| compound | space group | method | hole effective mass along the heaviest direction [mₑ] | m*_DOS,h [mₑ] | effective density of states in the valence band at 300 K [cm⁻³] | experiment |
|---|---|---|---|---|---|---|
| AgCuGeSe3 | Cc | HSE06 with spin–orbit coupling | 2.5 | 0.80 | 1.8e+19 | - |
| hexagonal GeSb4Te7 | P-3m1 | HSE06 with spin–orbit coupling | 0.69 | 0.085 | 6.2e+17 | hole mass 0.46 m_e (conductivity mass, strongly degenerate p-type) |
| In1 Sc1 Se2 | No. 160 | HSE06 with spin–orbit coupling | 0.44 | 0.27 | 3.5e+18 | - |
| tetradymite (Bi2Te2S) | - | HSE06 with spin–orbit coupling | 0.65 | 0.45 | 7.5e+18 | - |
| As2 Cu1 In3 Se2 | No. 115 | HSE06 with spin–orbit coupling | 0.67 | 0.85 | 2e+19 | - |
| Ba3 Ir2 Ni1 O9 | No. 194 | HSE06 | 12 | 5.5 | 3.2e+20 | - |
| Ag2 Cd1 Ge1 O4 | No. 82 | HSE06 with spin–orbit coupling | 3.7 | 1.3 | 3.9e+19 | - |
| La5Cu5O13 | P4/m | HSE06 | 1.9 | 2.4 | 9.3e+19 | - |